Calculated properties

NaCd2InSe4 in I-42m by PBEsol => ΔEf -0.7 eV/atom
SnNi3Ge2 in P6/mmm, No. 191 by HSE06 => ΔEf -0.3 eV/atom
BaSrPBr in R3m, No. 160 by vdW-DF2 => ΔEf -1.8 eV/atom
GaAl2P2Sb in I-4m2, No. 119 by MS2 => ΔEf -0.4 eV/atom
TaTiSi2C4 in P3m1 by PBEsol => ΔEf -0.1 eV/atom
ordered Si0.4Ge0.6 in R-3m, No. 166 by LDA => ΔEf 0.0 eV/atom
K2Na2TiTe4 in C222 by LDA (remark: doubtful: it includes the strain energy of another functional's geometry) => ΔEf -0.8 eV/atom
InGaPAs in P3m1, No. 156 by PBEsol => ΔEf -0.3 eV/atom
K3NbSeTe3 in R3m, No. 160 by WC (remark: doubtful: it includes the strain energy of another functional's geometry) => ΔEf -0.8 eV/atom
ScIn3O6 in R3, No. 146 by SevenNet-0 (machine-learned potential) => ΔEf -2.1 eV/atom
Li3AgGe2O6 in P2_1, No. 4 by r2SCAN => ΔEf -1.8 eV/atom
CdAl2 in Fm-3m, No. 225 by LAK (remark: doubtful: it includes the strain energy of another functional's geometry) => ΔEf 0.4 eV/atom